Task: estimate the r²SCAN result for an O atom (bonded to 2 Ga and 1 Zn; 3.08 Å from the defect) at interstitial H (charge -1; as a hydroxyl; nearest metals Zn at 2.3 Å, Ga at 2.3 Å, In at 2.6 Å, In at 2.8 Å and In at 2.8 Å) in low-density amorphous InGaZnO4 (4.75 g/cm³) (remark: not checked against measurements; a learned potential made the glass; it may ionize in a larger cell; metals trap two of the electrons, and in HSE06 such forms are almost never as stable as charge +1; includes a lasting rearrangement of the glass; without the cell's charged background, about 0.2 eV higher per unit of positive charge; with the core hole its sign may differ).
Answer: initial-state O 1s core-level binding energy shift relative to the O average in the defect-free film 0.40 eV and initial-state ΔBE(O 1s) vs. the same atom without the defect -0.22 eV